- clean ZrN(100) surface, etch step NF3(g) → 3 F (each on 1 Zr) + N (on 1 N and 2 Zr) (NF3 breaking its N-F bond), 1.36 nm² cell: r²SCAN+rVV10 ZPE correction to the reaction energy (separated reactants → product) -0.01 eV
- otherwise H-covered Si(001)-2×1, reaction BH3(g) → BH2* + H* (dissociative adsorption) at the two atoms of one dimer (bare Si and bare Si), 2.36 nm² cell: r²SCAN+rVV10 ZPE correction to the reaction energy, separated reactants → product 0.07 eV
- α-AlF3(01-12) at its fivefold site, ligand transfer F* + GeCl4 → Cl* + GeFCl3, which hands Cl to a top Al atom (originally bonded to 5 F), 1.92 nm² cell: r²SCAN+rVV10 (remark: the ligand ends on another atom) zero-point energy correction to the reaction energy, from separated reactants to separated products -0.01 eV
- clean GaN(10-10), reaction NH3(g) → NH2* + H* (dissociative adsorption; NH2 goes to the Al atom and H to the N atom) at two bonded surface atoms (bare Al and bare N), 1.32 nm² cell: r²SCAN+rVV10 (remark: a state may be no true minimum) ZPE correction to the reaction energy, separated reactants → product 0.05 eV
- α-quartz SiO2(0001) with 9.7 F per nm², etch step (*O)2SiF2 + ClF3(g) → (*O)SiF3 + *OClF2 (ClF3 breaking the Si-O back bond), 1.44 nm² cell: r²SCAN+rVV10 (remark: other bonds change too) ZPE correction to the reaction energy (separated reactants → product) 0.03 eV
- β-Si₃N₄(0001) terminated with 6.0 NH₂ and 6.0 NH groups per nm², reaction N-H* + N-Si(SiCl3)Cl2* → (N)2Si(SiCl3)Cl* + HCl (later ligand exchange; following N-H* + Si2Cl6 → N-Si(SiCl3)Cl2* + HCl; the grafted Si is bonded to one NH of the surface; SiCl3 = trichlorosilyl), 1.50 nm² cell: r²SCAN+rVV10 (remark: may be largely strain; other bonds change too) ΔE_ZPE of the reaction, with the products at infinite separation -0.14 eV
- SiOCN (amorphous, 11 at% H, model formula Si₄₀O₄₀N₁₈C₁₀H₁₄), reaction Si-O + HF → Si-F + H-O of one molecule with one Si-O bond, at one 1.62 Å bond picked as typical, with the attacked Si bonded to 3 O and 1 N, and the leaving O to 2 Si at an angle of 120° to the bond: r²SCAN+rVV10 (remark: the glass is a bond-switching model; the attacked bond doesn't fully break) ZPVE contribution to the reaction energy ΔEr (w.r.t. the gas-phase reactant and guest-free glass) 0.10 eV
- bare palladium (111) facet, etch step XeF2(g) → F (on 3 Pd) + XeF (on 1 Pd) (XeF2 breaking its Xe-F bond), 1.05 nm² cell: r²SCAN+rVV10 (remark: r2SCAN+rVV10's magnetism here may be an artefact) ZPE correction to the reaction energy (separated reactants → product) -0.01 eV
- bare anatase TiO₂(101), ligand transfer O* + SF4 → O-SF3* + F*, which hands F to a top Ti atom (originally bonded to 5 O), 1.55 nm² cell: r²SCAN+rVV10 ZPE correction to the reaction energy (separated reactants → product) 0.01 eV
- adsorbate-free amorphous InGaZnO₄, etch step *In + *OH + HCl(g) → *In-Cl + H2O(g) (HCl turning OH into H2O, with its Cl going to In; once the site has reacted with 1 HCl), 1.16 nm² cell: r²SCAN+rVV10 (remark: one patch of a glass that a learned potential made; other bonds change too; the reference surface relaxed to a lower form) zero-point energy correction to the reaction energy, from separated reactants to separated products 0.04 eV
- Si0.5Ge0.5(100)-(2×1), with one H on each dimer atom, etch step (*Ge)2(*GeH)SiH + F2(g) → (*Ge)(*GeH)SiHF + *GeF (F2 breaking the Si-Ge back bond), at the Si that starts bonded to H at 1.49, Ge at 2.38, Ge at 2.39 and Ge at 2.45 Å, whose 2.39 Å bond breaks, 1.22 nm² cell: r²SCAN+rVV10 (remark: one random arrangement of the alloy) zero-point energy correction to the reaction energy relative to the separated reactants 0.06 eV
- LaAlO₃ in the amorphous state, reaction La-O + HF → La-F + H-O of one molecule with one La-O bond, at one 2.5 Å bond picked as typical, with the attacked La bonded to 8 O, and the leaving O to 1 Al and 3 La at angles of 92°, 98° and 104° to the bond: r²SCAN+rVV10 (remark: a learned potential made the glass; other bonds change too; the molecule falls apart with no barrier) ZPVE contribution to the reaction energy ΔEr (w.r.t. the gas-phase reactant and guest-free glass) 0.10 eV
- Nb(110) with 4.9×10¹⁴ cm⁻² Cl adsorbed on the terrace, etch step *NbCl3 + *Cl → NbCl4(g) (the Nb is an adatom, and takes Cl from the terrace), 1.23 nm² cell: r²SCAN+rVV10 (remark: the open-shell product is less sure) ZPE(separated products) − ZPE(reactants) -0.03 eV
- W(110) with 5.3×10¹⁴ cm⁻² Cl adsorbed on the terrace, etch step *WOCl + *Cl → WOCl2(g) (the W is an adatom, and takes Cl from the terrace), 1.13 nm² cell: r²SCAN+rVV10 (remark: the open-shell product is less sure) ZPE(separated products) − ZPE(reactants) -0.04 eV
- Zn₂SiO₄ in the amorphous state, reaction Si-O + H2O → Si-OH + H-O of one molecule with one Si-O bond, at one 1.62 Å bond picked for a low transition state, with the attacked Si bonded to 4 O, and the leaving O to 1 Si and 2 Zn at angles of 95° and 142° to the bond: r²SCAN+rVV10 (remark: a learned potential made the glass; other bonds change too; the attacked bond doesn't fully break; includes a lasting rearrangement of the glass) ZPVE contribution to the reaction energy ΔEr (w.r.t. the gas-phase reactant and guest-free glass) 0.12 eV
- otherwise hydrogen-terminated silicon (001)-(2×1) with one gallium atom just below the adsorption site, reaction Ge2H6(g) → GeH3* + GeH3* (dissociative adsorption) at the two atoms of one dimer (bare Si and bare Si), 2.36 nm² cell: r²SCAN+rVV10 (remark: other bonds change too; the product isn't quite the equation's) ZPE correction to the reaction energy, separated reactants → product -0.04 eV